DFT results

CdIn3Rh2 (No. 69)
functional: HSE
calculated band gap: 0.0 eV

Al3BaGaO8Sr (No. 143)
functional: PBEsol+D3
calculated band gap: 3.9 eV

Cu2Al (Fm-3m)
functional: HSE
calculated band gap: 0.0 eV

AsGa4P2Sb (No. 156)
functional: HSE
calculated band gap: 0.3 eV

C3Si2Ti (No. 25), on the lattice of ZrSi2C3
functional: mBJ
calculated band gap: 1.8 eV

Mo4Nb3Ru (No. 123)
functional: r²SCAN
calculated band gap: 0.0 eV

CaO2PbS (No. 99)
functional: HSE
remark: doubtful
calculated band gap: 0.4 eV

InN3ScY (No. 156), -0.75% biaxial strain in the (10-10) plane
functional: LAK
calculated band gap: 1.7 eV

SrMgTe2 (R-3m)
functional: HSE
calculated band gap: 2.5 eV

InNb4Pd (No. 10)
functional: r²SCAN
calculated band gap: 0.0 eV

B2CdO6Pb (No. 148), +2.4% biaxial strain in the (10-10) plane, other dimensions held
functional: GGA-PBEsol
calculated band gap: 0.9 eV

Cu3IrMg2 (No. 166)
functional: HSE
calculated band gap: 0.0 eV